First-principles data

cyclo[C(CH2CH3)(SiI3)CHCHCHCH]* on Si-terminated NiSi2(111) | RPBE//rev-vdW-DF2 (remark: the same calculation in rev-vdW-DF2 missed its lab check) | adsorption energy E_ads (negative = bound) 0.49 eV | E_f (vs. CH4(g), SiH4(g), HI(g), H2(g)) 7.06 eV
(110) face of bare tungsten, ordered monolayer of the carboxylic acid C13H26O2 (R-COOH → RCOO* + ½ H2, R = dodecyl), 4.72 molecules/nm², 1 per cell | rev-vdW-DF2 (remark: this kind of calculation missed its lab check; such changes were mostly too negative) | work function difference (coated minus uncoated) -2.21 eV
V_O filled by one H in low-density amorphous InGaZnO4 (mass density 4.75 g/cm³) | HISS (remark: a learned potential made the glass; not checked against measurements; some of its traps are shallow in r2SCAN, and may ionise in a larger cell) | standard deviation of the (+1/-1) charge transition level over sites 0.29 eV | σ of ε(+1/-1) over sites, after any downhill hop at each charge 0.27 eV
the reaction C2H2* → 2 CH* on Si/Ti-terminated Ti5Si3(0001) | optB88-vdW//rev-vdW-DF2 (remark: not checked against measurements; the program warned about an electronic state) | Δ_rE for separately adsorbed species 0.41 eV
HfO2:Zr (75 cat%) in the monoclinic P21/c phase, zero pressure, one Zr24Hf8O64 SQS | r2SCAN+rVV10 | β 99.2 degrees | cell volume per cation 34.83 Å3
pre-reaction complex in the gas-phase reaction of Al(CH3)3 with Si(NH2)4 to give Al(NHSi(NH2)3)(CH3)2 and CH4, singlet; second reactant: a molecular model of an amino group; surface modeled: silicon nitride | PW6B95-D3(BJ)//ωB97X-D3(BJ) (remark: not checked against measurements) | enthalpy change from the free reactants at 298 K -102.7 kJ/mol
low quartz (SiO2), Sn–vacancy complex (Sn_Si–V_O), q = +1, S = 1/2, approximately C1 symmetry | HSE06 hybrid DFT (remark: this charge is never the stable one) | summed spin population Σρ(O) 0.36 electrons | summed spin population Σρ(Si) 0.02 electrons | summed spin population Σρ(Sn) 0.62 electrons
thermal ALD of IrAl on Al/Ir-terminated IrAl(110) from Ir(acac)(CO)2, then AlH3(N(CH3)3), doses: 10 Pa for 2 s then 100 Pa for 10 s, with 5 s purges, acac: acetylacetonate | a mean-field microkinetic model on RPBE//rev-vdW-DF2 (worse than guessing on published processes) (remark: this model missed its lab check; growth from the precursor alone may be false; the model has no sink for the precursor's carbon, so any that stays limits growth; the cycles deposit an excess of the co-reactant's metal, with solid Al2O3 favoured; the co-reactant alone keeps depositing its own metal) | net number of Al atoms deposited per unit area per cycle at 100 °C 2.5 atoms/nm² | net number of Ir atoms deposited per unit area per cycle at 100 °C 0.00 atoms/nm²
reaction Ti(cyclo[CCHCHCHCH])(CH3)2(Cp)* → Ti(CH3)2(Cp)* + cyclo[CCHCHCHCH]* on Si-terminated C54-TiSi2(111) | harmonic transition-state theory on rev-vdW-DF2 (remark: this method missed its lab check on barriers; the path may rise further; only an estimate, as no saddle converged) | base-10 logarithm of the forward reaction rate constant in s⁻¹ at 200 °C 3.7 | base-10 logarithm of the forward reaction rate constant in s⁻¹ at 300 °C 5.3 | base-10 logarithm of the forward reaction rate constant in s⁻¹ at 400 °C 6.5
Ni_5 cluster on the clean ZrN(100) surface, most stable of the structures adsorbed flat | r2SCAN+rVV10 (remark: the flat form isn't level) | shortest Ni-Ni distance in the cluster 2.28 angstrom | shortest interatomic distance to N in the surface 1.85 angstrom | net atomic charge summed over the cluster, Bader method -1.24 e | net spin magnetisation of the cluster by Hirshfeld partitioning 2.3 Bohr magnetons | cluster–support adhesion energy, E_adh (gas-phase cluster fixed in the adsorbed geometry as reference, positive for binding) 10.90 eV
adsorbate-free amorphous HfO2, etch step *OH + *OH → *O + H2O(g) (H2O forming from OH and a neighbouring OH; once the site has reacted with 2 HF), surface unit cell of 1.19 nm² | ωB97M-V//r2SCAN+rVV10 (remark: not checked against measurements; a better way to the gas may need less; one patch of a glass that a learned potential made; the initial surface may have a lower form) | highest overall barrier between any state and a later state, with the desorption step counted 2.15 eV
a-Al2O3 with a surface OH coverage of 7.2 per nm², reaction SiH2Cl2 → SiH2Cl* + Cl*, 1.11 nm² surface unit cell | HSE06-D3(BJ)//r2SCAN+rVV10 (remark: not checked against measurements; a product has no bond to the surface, and might desorb; one patch of a glass that a learned potential made; other bonds change too; the slab has a lower form) | energy of the adsorbed products relative to the separated reactants -1.13 eV